First-principles data

Ga2Al2AsSb3 in #8, (010) face, 6.4 Å slab | DFT (PBEsol) | ionization potential: 4.81 eV
SiTe in #5, 2D form, 3L | MS1 | ionization potential: 4.21 eV